Computed values

crystal; space group; method; result
KMnPO3F3; P21/c; r²SCAN+U; "rms displacement u_rms of P along [100] at T = 298 K 0.082 angstrom; rms displacement of P along the b axis at 298 K 0.093 angstrom; root-mean-square displacement of phosphorus along the c axis at 298 K 0.082 angstrom; rms displacement u_rms of O along [100] at T = 298 K 0.101 angstrom; rms displacement of O along the b axis at 298 K 0.122 angstrom; root-mean-square displacement of oxygen along the c axis at 298 K 0.108 angstrom"
BeZnSi2P4; I-4; r²SCAN; "root-mean-square displacement of beryllium along the c axis at 298 K 0.089 angstrom; √⟨u_⊥c²⟩ of Be at 298 K 0.089 angstrom; root-mean-square displacement of zinc along the c axis at 298 K 0.087 angstrom; √⟨u_⊥c²⟩ of Zn at 298 K 0.085 angstrom; root-mean-square displacement of silicon along the c axis at 298 K 0.072 angstrom; √⟨u_⊥c²⟩ of Si at 298 K 0.073 angstrom"
CuVO(SeO3)2; P21/c; r²SCAN+rVV10; "rms displacement u_rms of Se along [100] at T = 298 K 0.087 angstrom; rms displacement of Se along the b axis at 298 K 0.083 angstrom; root-mean-square displacement of selenium along the c axis at 298 K 0.083 angstrom; rms displacement u_rms of O along [100] at T = 298 K 0.118 angstrom; rms displacement of O along the b axis at 298 K 0.096 angstrom; root-mean-square displacement of oxygen along the c axis at 298 K 0.100 angstrom"
YCuZnAs2; P3m1; r²SCAN; "root-mean-square displacement of arsenic along the c axis at 298 K 0.086 angstrom; √⟨u_⊥c²⟩ of As at 298 K 0.084 angstrom"
niobium tin carbide MAX phase; P63/mmc; r²SCAN; "root-mean-square displacement of niobium along the c axis at 298 K 0.060 angstrom; √⟨u_⊥c²⟩ of Nb at 298 K 0.061 angstrom; root-mean-square displacement of tin along the c axis at 298 K 0.060 angstrom; √⟨u_⊥c²⟩ of Sn at 298 K 0.080 angstrom; root-mean-square displacement of carbon along the c axis at 298 K 0.074 angstrom; √⟨u_⊥c²⟩ of C at 298 K 0.069 angstrom"
MgSb2Te4; R-3m; r²SCAN+rVV10; "root-mean-square displacement of magnesium along the c axis at 298 K 0.132 angstrom; √⟨u_⊥c²⟩ of Mg at 298 K 0.119 angstrom; root-mean-square displacement of antimony along the c axis at 298 K 0.133 angstrom; √⟨u_⊥c²⟩ of Sb at 298 K 0.112 angstrom; root-mean-square displacement of tellurium along the c axis at 298 K 0.119 angstrom; √⟨u_⊥c²⟩ of Te at 298 K 0.103 angstrom"
CeRhAs; Pnma; r²SCAN; "rms displacement u_rms of As along [100] at T = 298 K 0.129 angstrom; rms displacement of As along the b axis at 298 K 0.086 angstrom; root-mean-square displacement of arsenic along the c axis at 298 K 0.087 angstrom"
V3AlC2; P63/mmc; r²SCAN; "root-mean-square displacement of vanadium along the c axis at 298 K 0.051 angstrom; √⟨u_⊥c²⟩ of V at 298 K 0.050 angstrom; root-mean-square displacement of aluminum along the c axis at 298 K 0.061 angstrom; √⟨u_⊥c²⟩ of Al at 298 K 0.077 angstrom; root-mean-square displacement of carbon along the c axis at 298 K 0.060 angstrom; √⟨u_⊥c²⟩ of C at 298 K 0.055 angstrom"
CsCoScSe3; Cmcm; r²SCAN+rVV10; "rms displacement u_rms of Cs along [100] at T = 298 K 0.127 angstrom; rms displacement of Cs along the b axis at 298 K 0.127 angstrom; root-mean-square displacement of cesium along the c axis at 298 K 0.165 angstrom; rms displacement u_rms of Co along [100] at T = 298 K 0.101 angstrom; rms displacement of Co along the b axis at 298 K 0.123 angstrom; root-mean-square displacement of cobalt along the c axis at 298 K 0.102 angstrom"
K2CO3; P21/c; r²SCAN; "rms displacement u_rms of O along [100] at T = 298 K 0.129 angstrom; rms displacement of O along the b axis at 298 K 0.136 angstrom; root-mean-square displacement of oxygen along the c axis at 298 K 0.178 angstrom"
CuCoAlSe4; P4122; r²SCAN; "root-mean-square displacement of selenium along the c axis at 298 K 0.085 angstrom; √⟨u_⊥c²⟩ of Se at 298 K 0.084 angstrom"
Ba6ZnRu2O12; C2/m; r²SCAN; "rms displacement u_rms of Ba along [100] at T = 298 K 0.085 angstrom; rms displacement of Ba along the b axis at 298 K 0.085 angstrom; root-mean-square displacement of barium along the c axis at 298 K 0.075 angstrom; rms displacement u_rms of Zn along [100] at T = 298 K 0.089 angstrom; rms displacement of Zn along the b axis at 298 K 0.090 angstrom; root-mean-square displacement of zinc along the c axis at 298 K 0.075 angstrom"
SrMg3(CO3)4; R32; r²SCAN; "root-mean-square displacement of strontium along the c axis at 298 K 0.096 angstrom; √⟨u_⊥c²⟩ of Sr at 298 K 0.095 angstrom; root-mean-square displacement of magnesium along the c axis at 298 K 0.086 angstrom; √⟨u_⊥c²⟩ of Mg at 298 K 0.078 angstrom; root-mean-square displacement of carbon along the c axis at 298 K 0.085 angstrom; √⟨u_⊥c²⟩ of C at 298 K 0.075 angstrom"
manganese metagermanate; C2/c; r²SCAN+U; "rms displacement u_rms of O along [100] at T = 298 K 0.087 angstrom; rms displacement of O along the b axis at 298 K 0.088 angstrom; root-mean-square displacement of oxygen along the c axis at 298 K 0.083 angstrom"
Ca2Al(SO4)2ClF2·4H2O; I4/m; r²SCAN; "root-mean-square displacement of fluorine along the c axis at 298 K 0.082 angstrom; √⟨u_⊥c²⟩ of F at 298 K 0.144 angstrom"
NbNiSi; Pnma; r²SCAN; "rms displacement u_rms of Si along [100] at T = 298 K 0.064 angstrom; rms displacement of Si along the b axis at 298 K 0.059 angstrom; root-mean-square displacement of silicon along the c axis at 298 K 0.068 angstrom"
Zn2FeRh3O8; R-3m; r²SCAN+U; "root-mean-square displacement of oxygen along the c axis at 298 K 0.070 angstrom; √⟨u_⊥c²⟩ of O at 298 K 0.070 angstrom"
Sr2ZnBiSb; Cmc21; r²SCAN+rVV10; "rms displacement u_rms of Bi along [100] at T = 298 K 0.100 angstrom; rms displacement of Bi along the b axis at 298 K 0.102 angstrom; root-mean-square displacement of bismuth along the c axis at 298 K 0.165 angstrom; rms displacement u_rms of Sb along [100] at T = 298 K 0.089 angstrom; rms displacement of Sb along the b axis at 298 K 0.112 angstrom; root-mean-square displacement of antimony along the c axis at 298 K 0.104 angstrom"
TlSmTe2; R-3m; r²SCAN+rVV10; "root-mean-square displacement of thallium along the c axis at 298 K 0.145 angstrom; √⟨u_⊥c²⟩ of Tl at 298 K 0.152 angstrom; root-mean-square displacement of samarium along the c axis at 298 K 0.113 angstrom; √⟨u_⊥c²⟩ of Sm at 298 K 0.094 angstrom; root-mean-square displacement of tellurium along the c axis at 298 K 0.106 angstrom; √⟨u_⊥c²⟩ of Te at 298 K 0.101 angstrom"
CdZnSe2; P3m1; r²SCAN+rVV10; "root-mean-square displacement of cadmium along the c axis at 298 K 0.132 angstrom; √⟨u_⊥c²⟩ of Cd at 298 K 0.147 angstrom; root-mean-square displacement of zinc along the c axis at 298 K 0.123 angstrom; √⟨u_⊥c²⟩ of Zn at 298 K 0.125 angstrom; root-mean-square displacement of selenium along the c axis at 298 K 0.110 angstrom; √⟨u_⊥c²⟩ of Se at 298 K 0.119 angstrom"
Li2BeCl4; Pnma; r²SCAN; "rms displacement u_rms of Li along [100] at T = 298 K 0.178 angstrom; rms displacement of Li along the b axis at 298 K 0.183 angstrom; root-mean-square displacement of lithium along the c axis at 298 K 0.180 angstrom; rms displacement u_rms of Be along [100] at T = 298 K 0.126 angstrom; rms displacement of Be along the b axis at 298 K 0.128 angstrom; root-mean-square displacement of beryllium along the c axis at 298 K 0.108 angstrom"
SrFe2(SO3)4; P2/m; r²SCAN+U; "rms displacement u_rms of Sr along [100] at T = 298 K 0.099 angstrom; rms displacement of Sr along the b axis at 298 K 0.105 angstrom; root-mean-square displacement of strontium along the c axis at 298 K 0.098 angstrom; rms displacement u_rms of Fe along [100] at T = 298 K 0.092 angstrom; rms displacement of Fe along the b axis at 298 K 0.074 angstrom; root-mean-square displacement of iron along the c axis at 298 K 0.098 angstrom"
ErAgTe2; P-421m; r²SCAN+rVV10; "root-mean-square displacement of silver along the c axis at 298 K 0.158 angstrom; √⟨u_⊥c²⟩ of Ag at 298 K 0.156 angstrom; root-mean-square displacement of erbium along the c axis at 298 K 0.104 angstrom; √⟨u_⊥c²⟩ of Er at 298 K 0.106 angstrom; root-mean-square displacement of tellurium along the c axis at 298 K 0.106 angstrom; √⟨u_⊥c²⟩ of Te at 298 K 0.108 angstrom"
NaSr3TaO6; R-3c; r²SCAN; "root-mean-square displacement of oxygen along the c axis at 298 K 0.083 angstrom; √⟨u_⊥c²⟩ of O at 298 K 0.090 angstrom"